InAgZr2 (Cmmm, No. 65) by HSEsol+SOC → mean density of states in a window of roughly ±0.2 eV centred on E_F 0.695 states/eV per atom, ⟨v_F⟩ 4.876 10⁵ m/s
AlHCl (I4/mmm, No. 139) by DFT (r2SCAN) → E_f -0.23 eV/atom
RuCu3Ni2 (P3m1) by hybrid DFT (HSE06) → computed bandgap energy 0.00 eV
Ge3Si (P-4m2), at 8 GPa by Tersoff (force field) → volume per atom 20.2 A^3/atom